{"compound": "Sm2Mo2C3", "space_group": "C2/m, #12", "method": "r²SCAN+rVV10", "modulus of rigidity (G) [GPa]": 72, "E [GPa]": 189}
{"compound": "Sn5W8O22", "space_group": "P63/m", "method": "r²SCAN+U", "modulus of rigidity (G) [GPa]": 41, "E [GPa]": 104}
{"compound": "Pd14AgSn", "space_group": "P4/mmm", "method": "r2SCAN meta-GGA", "modulus of rigidity (G) [GPa]": 47, "E [GPa]": 130}
{"compound": "Pr2Ni5B4", "space_group": "C2/m, #12", "method": "r2SCAN meta-GGA", "modulus of rigidity (G) [GPa]": 74, "E [GPa]": 191}